{"compound": "Al/diamond (111) contact", "method": "r2SCAN with HSE06 band edges", "remark": "this method failed its lab check", "n-type Schottky barrier height [eV]": 4.21, "p-type Schottky barrier height [eV]": 1.09, "expt.": "Al on C (diamond): Schottky barrier for holes = 0.85 eV ((001) face, hydrogen-terminated surface, I-V)"}
{"compound": "Tl (0001) bonded to MgTiO₃ (101̄4)", "method": "r2SCAN+rVV10", "interface spacing [Å]": 2.23}
{"compound": "Pmmn CuTe (001)/R3̄m B (101̄1)", "method": "r2SCAN+rVV10", "shortest interatomic distance across the interface [Å]": 2.26, "interfacial dipole [eV]": -0.49}
{"compound": "Ca2In on 6H-SiC(000-1)", "method": "r2SCAN with HSE06 band edges", "remark": "this method failed its lab check", "n-type Schottky barrier height [eV]": 2.40, "p-type Schottky barrier height [eV]": 0.51}
{"compound": "Fd3̄m LaMg₂ (111)/P6̄m2 InSe (0001)", "method": "r2SCAN+rVV10", "remark": "this method failed a lab check: work of separation", "ideal work of separation (W_sep) [J m-2]": 1.86}
{"compound": "R3m MoS₂ (0001)/C2/c Ta₂O₅ (100)", "method": "r2SCAN+rVV10", "ideal work of separation (W_sep) [J m-2]": 0.39, "shortest interatomic distance across the interface [Å]": 2.98, "interfacial dipole [eV]": -0.22}
{"compound": "P6₃/mmc Mg (101̄1) contact on Ia3̄ La₂O₃ (110)", "method": "r2SCAN+rVV10 with HSE06 band edges", "remark": "this method failed a lab check: a barrier's change between two metals on one substrate", "n-type Schottky barrier height [eV]": 1.21, "p-type Schottky barrier height [eV]": 3.70}
{"compound": "Fm-3m Pb(111) on P63/mmc MoTe2(0001)", "method": "r2SCAN+rVV10", "remark": "this method failed a lab check: work of separation", "ideal work of separation (W_sep) [J m-2]": 0.50}
{"compound": "Fd3̄m La₂Hf₂O₇ (110)/I4mm BaSrTi₂O₆ (100) [perovskite (110)]", "method": "r2SCAN+rVV10", "ideal work of separation (W_sep) [J m-2]": 1.09, "shortest interatomic distance across the interface [Å]": 1.84, "interfacial dipole [eV]": -0.13}
{"compound": "Pnma LaBO₃ (101)/P4/nmm Ba₂OTe (001) stack", "method": "r2SCAN+rVV10 with HSE06 band edges", "valence band offset ΔEv (positive if lower in Ba₂OTe) [eV]": -2.66, "conduction band offset ΔEc (positive if lower in Ba₂OTe) [eV]": 1.66}
{"compound": "P6₃/mmc NbSe₂ (0001) contact on Fd3̄m Si (111)", "method": "r2SCAN+rVV10 with HSE06 band edges", "remark": "this method failed a lab check: a barrier's change between two metals on one substrate", "n-type Schottky barrier height [eV]": 0.19, "p-type Schottky barrier height [eV]": 0.93}
{"compound": "In in place of Si at the interface of PtSi(001) on Si(001)", "system": "0.84×10¹⁴ per cm²", "method": "r2SCAN meta-GGA", "remark": "an idealized interface; this method failed its lab check", "energy of segregation from the silicon interior to the interface [eV]": -1.79, "ΔE_seg (PtSi bulk → interface) [eV]": -0.53, "E(impurity in PtSi) − E(impurity in Si) [eV]": -1.25}
{"compound": "P4₂/nmc HfO₂ (001)/F4̄3m GaAs (100)", "method": "r2SCAN+rVV10", "ideal work of separation (W_sep) [J m-2]": 0.51, "shortest interatomic distance across the interface [Å]": 1.98, "interfacial dipole [eV]": -0.42}
{"compound": "Cr on AlN(0001)", "method": "r2SCAN with HSE06 band edges", "remark": "this method failed its lab check", "n-type Schottky barrier height [eV]": 2.98, "p-type Schottky barrier height [eV]": 2.62}
{"compound": "Pna21 BiInO3(100) on Pm-3m KZnF3(110)", "method": "r2SCAN+rVV10 with HSE06 band edges", "valence band offset ΔEv (positive if lower in KZnF₃) [eV]": 1.82}
{"compound": "I4̄2d MgGeAs₂ (110)/I4̄2d AgGaSe₂ (110) stack, lattice match 3", "method": "r2SCAN+rVV10 with HSE06 band edges", "remark": "this method missed its lab check", "valence band offset ΔEv (positive if lower in AgGaSe₂) [eV]": 0.38, "conduction band offset ΔEc (positive if lower in AgGaSe₂) [eV]": 0.50}
{"compound": "fluorine interstitial defect at the interface formed by Si₀.₇₅Ge₀.₂₅ on the (001) face of silicon", "system": "1.69 × 10¹⁴ atoms per square centimeter", "method": "HSE06 hybrid DFT", "remark": "the alloy is an ordered stand-in", "E_rel of an interstitial in bulk Si vs. the main interface site [eV]": 0.04, "interstitial site energy at the interface, referenced to the main interface site [eV]": 0.00, "interstitial energy in the Si₀.₇₅Ge₀.₂₅ interior with respect to the main interface site [eV]": 0.00}
{"compound": "LaCu₂/Si (111) contact", "method": "r2SCAN meta-GGA", "interfacial energy γ [J m-2]": -0.32}
{"compound": "Im3̄m Mo (110)/Fd3̄m Bi₂Sn₂O₇ (110)", "method": "r2SCAN+rVV10", "shortest interatomic distance across the interface [Å]": 2.04, "interfacial dipole [eV]": 0.68}
{"compound": "P4/mmm MnIr (110)/R3m InSe (0001)", "method": "r2SCAN+rVV10", "shortest interatomic distance across the interface [Å]": 2.47, "interfacial dipole [eV]": 0.22}
{"compound": "Mo (110) bonded to PbF₂ (111)", "method": "r2SCAN+rVV10", "remark": "this method failed a lab check: a work of adhesion's change between two substrates", "separation work [J m-2]": 1.09, "adhesion work (no more than twice the surface energy of the metal) [J m-2]": 1.09, "equilibrium contact angle [deg]": 133}
{"compound": "P6₃/m Si₃N₄ (0001)/Cmcm AgCuS (001) stack", "method": "r2SCAN+rVV10 with HSE06 band edges", "valence band offset ΔEv (positive if lower in AgCuS) [eV]": -0.42, "conduction band offset ΔEc (positive if lower in AgCuS) [eV]": 4.24}
{"compound": "I4/mcm Fe₂B (101) contact on Pna2₁ MgSiN₂ (100)", "method": "r2SCAN+rVV10 with HSE06 band edges", "remark": "this method failed a lab check: a barrier's change between two metals on one substrate", "n-type Schottky barrier height [eV]": 2.98, "p-type Schottky barrier height [eV]": 2.61}
{"compound": "Au(001) on YVO4(100) (zircon structure)", "method": "r2SCAN+rVV10 with HSE06 band edges", "n-type Schottky barrier height [eV]": 0.65}